HSE06-D3(BJ)//r²SCAN+rVV10 run on methylated amorphous SiO2 (a model of SiOCH), with 2.8 Si-CH3 and 1.4 OH per nm², reaction Ru(tmm)(CO)3 → Ru(tmm)(CO)2* + CO (Ru(tmm)(CO)3 = tricarbonyl(trimethylenemethane)ruthenium) at a full inhibitor layer of butyltrihydroxysilane (bound by Si(nBu)(OH)3 → SiC4H11O3* + H*; 2.8 per nm²), 1.45 nm² cell (remark: not checked against measurements; a surface atom is drawn up, over an unknown barrier; an unconfirmed saddle; one patch of a glass that a learned potential made; the slab may have a lower form) finished: ΔETS (vs. separated reactants) = 1.59 eV, activation energy from the adsorbed state = 2.18 eV, transition-state energy difference between the inhibited and uninhibited surfaces (inhibited − uninhibited, each at its best site) = 0.44 eV